First-principles data

With r²SCAN, we obtain for BaLaAuO3 (space group Cmcm) a field gradient Vzz (Au) of -55.3 ×10²¹ V/m², a field gradient's asymmetry (Au) of 0.14, a quadrupole coupling size (Au) of 732 MHz and a highest NQR line (Au) of 367 MHz.
With r2SCAN+rVV10, we obtain for Mg3HgTe4 (space group P-43m) a mean linear thermal expansion (200 K) of 3.9 ppm/K, a mean linear thermal expansion (300 K) of 4.7 ppm/K, a mean linear thermal expansion (400 K) of 5.1 ppm/K, a mean linear thermal expansion (500 K) of 5.2 ppm/K, a mean linear thermal expansion (700 K) of 5.4 ppm/K and a mean linear thermal expansion (1000 K) of 5.4 ppm/K.